Compound & Symmetry & Case & Method & Result \\
\hline
ordered HfSSe0.75Te0.25 & P3m1 & - & LDA & electronic DOS in a window of about ±0.4 eV centered on the Fermi energy 0.193 states/eV per atom \\
Co5Ni2Si2Ge2 & P3m1 & -1% uniaxial strain along [11-20] & PBEsol & electronic DOS in a window of about ±0.4 eV centered on the Fermi energy 0.919 states/eV per atom; spin polarization near the Fermi level -4.28 %; largest single-site spin moment (m_max) 0.125 Bohr magnetons; energy relative to the unstrained structure 0.607 meV/atom; axial stress under uniaxial loading (tensile positive) -1.600 GPa \\